Computed values

Within r2SCAN with HSE06's shift, amorphous tin indium gallium oxide (In/(Sn+In+Ga) = 0.31, Ga/(Sn+In+Ga) = 0.14) (remark: a learned potential made the glass) is found to have a n (λ = 633 nm) of 2.070.
Within r2SCAN with HSE06's shift, amorphous silicon-nitrogen (93 at.% Si and 7 at.% N, 2.264 g/cc) (remark: a learned potential made the glass; this method failed a lab check: refractive index) is found to have a n (λ = 633 nm) of 4.090.
Within r2SCAN with HSE06's shift, amorphous Zn66Ga22In6Si6 oxide (remark: a learned potential made the glass) is found to have a n (λ = 633 nm) of 1.966.
Within r2SCAN with HSE06's shift, amorphous SiNH (atomic ratio Si:N:H = 53:11:36, 2.211 g/cc) (remark: a learned potential made the glass; this method failed a lab check: refractive index) is found to have a n (λ = 633 nm) of 3.170.
Within r2SCAN with HSE06's shift, amorphous Sn<sub>0.66</sub>Ga<sub>0.34</sub>O<sub>x</sub> (remark: a learned potential made the glass) is found to have a n (λ = 633 nm) of 2.022.
Within r2SCAN with HSE06's shift, amorphous In<sub>0.53</sub>Si<sub>0.24</sub>Sn<sub>0.23</sub>O<sub>x</sub> (remark: a learned potential made the glass) is found to have a n (λ = 633 nm) of 1.932.
Within r2SCAN with HSE06's shift, amorphous Sn<sub>0.61</sub>In<sub>0.32</sub>Ge<sub>0.07</sub>O<sub>x</sub> (remark: a learned potential made the glass) is found to have a n (λ = 633 nm) of 2.096.
amorphous silicon-carbon-nitrogen (54 at.% Si, 5 at.% C and 41 at.% N, 2.751 g/cc) was studied in r2SCAN with HSE06's shift (remark: a learned potential made the glass; this method failed a lab check: refractive index), where its n (λ = 633 nm) equals 2.710.
amorphous Si<sub>3</sub>H (1.991 g/cc) was studied in r2SCAN with HSE06's shift (remark: a learned potential made the glass; this method failed a lab check: refractive index), where its n (λ = 633 nm) equals 3.591.
amorphous tin indium oxide (In/(Sn+In) = 0.42) was studied in r2SCAN with HSE06's shift (remark: a learned potential made the glass), where its n (λ = 633 nm) equals 2.088.
amorphous B<sub>0.49</sub>N<sub>0.3</sub>Si<sub>0.14</sub>O<sub>0.07</sub> (2.915 g/cc) was studied in r2SCAN with HSE06's shift (remark: a learned potential made the glass; this method failed a lab check: refractive index), where its n (λ = 633 nm) equals 2.795.
amorphous indium tin zinc oxide (Sn/(In+Sn+Zn) = 0.39, Zn/(In+Sn+Zn) = 0.22) was studied in r2SCAN with HSE06's shift (remark: a learned potential made the glass), where its n (λ = 633 nm) equals 2.103.